Task: estimate the PBE0-D3(BJ)//ωB97X-D3(BJ) result for the gas-phase ion-pair formation e⁻ + cod → C8H11⁺ (SMILES [CH]1/C=C\CC/C=C\C1) + H⁻ + e⁻ (parent molecule: 1,5-cyclooctadiene) (remark: not checked against measurements).
Answer: 0 K thermochemical limit for the reaction 9.60 eV

Task: estimate the PBE0-D3(BJ)//ωB97X-D3(BJ) result for the formation of the RuFCl⁺/Cl⁻ ion pair in electron collisions with free RuFCl2 molecules (remark: not checked against measurements).
Answer: 0 K thermochemical limit for the reaction 8.95 eV

Task: estimate the PBE0-D3(BJ)//ωB97X-D3(BJ) result for the gas-phase dissociative ionization e⁻ + SiMe3(SMe) → SiMe3⁺ + SMe + 2 e⁻ (remark: not checked against measurements).
Answer: 0 K thermochemical limit for the reaction 9.97 eV

Q: What does CCSD(T)//ωB97X-D3(BJ) give for the gas-phase dissociative electron attachment e⁻ + SiH2(PMe3) → SiH(PMe3) + H⁻ (remark: not checked against measurements)?
A: The 0 K thermochemical limit for the reaction is 2.50 eV.

Q: What does ωB97M-V//ωB97X-D3(BJ) give for the gas-phase dissociative electron attachment e⁻ + TaCl3(OtBu) → TaCl2(OtBu)⁻ + Cl (remark: not checked against measurements)?
A: The 0 K thermochemical limit for the reaction is 3.51 eV.

Task: estimate the r2SCAN-D4//ωB97X-D3(BJ) result for the gas-phase dissociative electron attachment e⁻ + TeMe(SH) → TeMe⁻ + SH (remark: not checked against measurements).
Answer: 0 K thermochemical limit for the reaction 0.57 eV

Q: What does B2GP-PLYP-D3(BJ)//ωB97X-D3(BJ) give for the gas-phase dissociative electron attachment e⁻ + PGMEA → CH3OCH2CH(CH3)OCO + CH3⁻ (parent molecule: 1-methoxy-2-propyl acetate) (remark: not checked against measurements)?
A: The 0 K thermochemical limit for the reaction is 3.95 eV.

Q: What does PBE0-D3(BJ)//ωB97X-D3(BJ) give for the gas-phase electron-impact dissociative ionization RuF2(NH2) + e⁻ → NH2⁺ + RuF2 + 2e⁻ (remark: not checked against measurements; a ground state's spin is unsure)?
A: The 0 K thermochemical limit for the reaction is 13.16 eV.

Task: estimate the PBE0-D3(BJ)//ωB97X-D3(BJ) result for the gas-phase dissociative ionization e⁻ + tfac → CH3C(O)CHCCF3 + O⁺ + 2 e⁻ (parent molecule: the neutral radical of the trifluoroacetylacetonato ligand) (remark: not checked against measurements).
Answer: 0 K thermochemical limit for the reaction 19.27 eV

Task: estimate the CCSD(T)//ωB97X-D3(BJ) result for dissociative electron attachment to gas-phase V(OH)4 producing V(OH)3⁻ and OH (remark: not checked against measurements; some of this molecule's thresholds have a large triples correction).
Answer: 0 K thermochemical limit for the reaction 3.18 eV

Q: What does r2SCAN-D4//ωB97X-D3(BJ) give for the gas-phase dissociative electron attachment e⁻ + Ni(NMe2)2 → Ni(NMe2)⁻ + NMe2 (remark: not checked against measurements; a ground state's spin is unsure)?
A: The 0 K thermochemical limit for the reaction is 2.08 eV.

Task: estimate the B2GP-PLYP-D3(BJ)//ωB97X-D3(BJ) result for the reaction C2HF(g) + e⁻ → C2H(g) + F⁻(g) (parent molecule: fluoroacetylene) (remark: not checked against measurements).
Answer: 0 K thermochemical limit for the reaction 2.27 eV

Q: What does r2SCAN-D4//ωB97X-D3(BJ) give for the gas-phase dissociative ionization e⁻ + GeMe3(iPr) → GeMe2(iPr)⁺ + CH3 + 2 e⁻ (remark: not checked against measurements)?
A: The 0 K thermochemical limit for the reaction is 9.41 eV.

Q: What does PBE0-D3(BJ)//ωB97X-D3(BJ) give for the gas-phase dissociative electron attachment e⁻ + Rh(MeCp)(CO) → Rh(MeCp)⁻ + CO (remark: not checked against measurements; a ground state's spin is unsure)?
A: The 0 K thermochemical limit for the reaction is 1.50 eV.

Task: estimate the PBE0-D3(BJ)//ωB97X-D3(BJ) result for the gas-phase dissociative electron attachment e⁻ + Zr(NMe2)(OH)3 → Zr(NMe2)(OH)2⁻ + OH (remark: not checked against measurements).
Answer: 0 K thermochemical limit for the reaction 5.03 eV

Q: What does ωB97M-V//ωB97X-D3(BJ) give for the gas-phase dissociative ionization e⁻ + BF(NH2)2 → B(NH2)2 + F⁺ + 2 e⁻ (remark: not checked against measurements)?
A: The 0 K thermochemical limit for the reaction is 24.70 eV.